* LaGe₄C₄ (P-6m2, #187): PBEsol+D3(BJ) ΔHf 0.8 eV atom⁻¹
* AgPd₂Mg (F-43m, #216): optB88-vdW ΔHf -0.4 eV atom⁻¹